Simulation summary

rev-vdW-DF2//r2SCAN+rVV10 run on amorphous SiO₂ with 4.1 OH/nm², reaction O-H* + HfCl4 → O-HfCl3* + HCl at a full inhibitor layer of benzotriazole (bound by benzotriazole + OH* → C6H4N3* + H2O; 2.1 per nm²), less one molecule per cell,, supercell area of 1.45 nm² (remark: not checked against measurements; one patch of a glass that a learned potential made; the reference layer relaxed to a lower form; the slab has a lower form) finished: transition-state energy (relative to the separated reactants) = -0.02 eV, activation barrier (from the adsorbed state) = 1.13 eV, shift of the transition-state energy by the inhibitor (inhibited less uninhibited surface, each at its best site) = 0.44 eV, reaction energy (from the separated reactants to the adsorbed products) = -0.26 eV, reaction energy (from the separated reactants to the separated products) = -0.32 eV
LAK with a full core hole on r2SCAN geometries run on amorphous InGaZnO4, mean spectrum of 64 random O atoms, defect-free, 1 eV broadening, energy scale calibrated to ZnO's measured peak (remark: such values missed their lab check; a learned potential made the glass) finished: onset of the O K-edge absorption (where the cross-section reaches 0.25 Mb) = 532.02 eV, centroid of the O K-edge absorption (over 528 to 548 eV) = 538.54 eV, peak energy of the O K-edge absorption (the only peak) = 534.4 eV
r2SCAN+rVV10 run on GaSe monolayer, free-standing, with one top-side Se point vacancy and one Sn atom, saddle-point geometry for through-sheet diffusion finished: height above the sheet's mid-plane = -0.88 Å, Bader charge of Sn = 0.52 e, Hirshfeld moment of Sn = 0.00 μB, net spin moment = 0 μB, shortest Sn-Se distance = 2.62 Å, shortest Sn-Ga distance = 2.67 Å
rev-vdW-DF2 run on HfO₂(001) (monoclinic, clean surface), ordered monolayer of the carboxylic acid C7H6O2 (R-COOH → RCOO* + H*, R = phenyl, H* on a surface anion), coverage 2.53 molecules nm⁻², 2 per surface cell (remark: this kind of calculation missed its lab check; such changes were mostly too negative; includes a rearrangement of the surface) finished: change in work function on coating (the step in the vacuum level, with no band bending) = -2.03 eV
transition-state theory on r2SCAN+rVV10 run on amorphous TiO₂ with 4.1 OH/nm², reaction O-H* + HfCl4 → O-HfCl3* + HCl at a full inhibitor layer of pyridine (bound by pyridine + H* → C5H6N*; 1.4 per nm²), surface cell area 1.46 nm², p = 10 Pa (remark: not checked against measurements; from a constrained structure, not a true saddle; includes a rearrangement of the surface; one patch of a glass that a learned potential made; the reference layer relaxed to a lower form; with estimated vibrations) finished: Arrhenius activation energy of the reaction from the adsorbed state (250 °C) = 0.27 eV, log10 of the prefactor of the reaction from the adsorbed state in s⁻¹ (250 °C) = 13.1, log10 of the rate constant of the reaction from the adsorbed state in s⁻¹ (250 °C) = 10.5, log10 of the reaction probability per collision (250 °C) = 0.0
optB88-vdW//r2SCAN+rVV10 run on clean (110) surface of tungsten, reaction MoCp2H2 → MoH(C5H5)2* + H* (MoCp2H2 = bis(cyclopentadienyl)dihydridomolybdenum) at a full inhibitor layer of aniline (bound by aniline → C6H6N* + ½ H2; 2.0 per nm²), supercell area of 1.48 nm² (remark: not checked against measurements; a spectator ligand has slipped on or left its metal) finished: reaction energy (from the separated reactants to the adsorbed products) = -1.38 eV
r2SCAN+rVV10 run on PH₃ on Ir(111) precovered with 0.25 ML O in fcc sites, (2×2) cell, adsorbed without dissociation, 0.98/nm² (remark: not checked against measurements; at best metastable, as a reacted form is lower in r2SCAN+rVV10) finished: adsorption energy (negative if bound) = -2.32 eV
r2SCAN+rVV10 run on unpassivated clean InN(101̄0) surface, reaction Sc (adatom) + In (top layer) → Sc (top layer) + In (adatom) (incorporation of an adatom), surface supercell of 1.61 nm² finished: Bader charge of the Sc atom (as an adatom) = 1.55 e, Bader charge of the Sc atom (in the top layer) = 1.86 e